We ran DFT (r2SCAN) on KH3F4 (R-3c) and found that its EFG Vzz (K) is 1.19 ×10²¹ V/m², its EFG asymmetry parameter η at the K site is 0.00, its unsigned quadrupole coupling constant (QCC) of K is 1.74 MHz, its highest K NQR frequency is 0.869 MHz, its EFG Vzz (H) is 2.52 ×10²¹ V/m² and its EFG asymmetry parameter η at the H site is 0.01.